Calculated properties

According to r²SCAN, an O atom (bonded to 2 In and 1 Zn; 2.90 Å from the defect) at interstitial H (charge -1; as a hydroxyl; nearest metals In at 2.5 Å, Zn at 2.6 Å, In at 2.6 Å, Ga at 2.8 Å and Zn at 2.8 Å) in amorphous phase of InGaZnO₄ (3 K/ps quench) (remark: such values missed their lab check; a learned potential made the glass; it may ionize in a larger cell; metals trap two of the electrons, and in HSE06 such forms are almost never as stable as charge +1) has a quadrupole coupling C_Q of ¹⁷O of 4.47 MHz and a field-gradient asymmetry η of 0.57.
At the a collision-limit estimate on r2SCAN-D4//PBE0-D3(BJ) level, the gas-phase reaction Rh(Me-amd)(cod) → Rh(cod) + Me-amd (Me-amd: N,N'-dimethylacetamidinato, cod: 1,5-cyclooctadiene) (remark: not checked against measurements) shows a log10 of an upper bound on the high-pressure rate constant in s⁻¹ (200 °C) of -20.2, a log10 of an upper bound on the high-pressure rate constant in s⁻¹ (300 °C) of -13.0 and a log10 of an upper bound on the high-pressure rate constant in s⁻¹ (400 °C) of -8.0.
At the LC-ωPBE-D3(BJ)/SMD//B3LYP-D4 level, the aqueous Ge(GeH₃)(SiH₃)(OH)-SiH₃ + HF reaction (Ge–Si cleavage, SiGe cluster model) (microsolvated by 3 additional H2O, c(etchant) = 1 mol/L, direct path without an adduct) (remark: this method missed its lab check) shows a Gibbs energy of the reactant complex relative to the separated reactants (25 °C) of 15.7 kJ/mol, a Gibbs energy of the transition state relative to the separated reactants (Ge-F forms, Ge-Si breaks and 2 H transfers, 25 °C) of 165.2 kJ/mol and a Gibbs energy of the product complex relative to the separated reactants (25 °C) of -1.4 kJ/mol.
According to r2SCAN-D4//ωB97X-D3(BJ), the loss of Cl⁻ from AsOCl₃ on gas-phase electron attachment to leave neutral AsOCl₂ (remark: not checked against measurements) has a thermochemical threshold energy at 0 K of -0.83 eV.